| Crystal | Space group | Case | observed | Method | Computed energy band gap [eV] |
|---|---|---|---|---|---|
| Zn3CdMgS5 | #160 | +1% uniaxial strain along [1-100] | - | hybrid DFT (HSE06) | 2.86 |
| wurtzite CdS | #186 | +1.5% uniaxial strain along [1-100] | unstrained CdS (P63mc): band gap = 2.42 eV (bulk) | DFT (LDA) | 0.84 |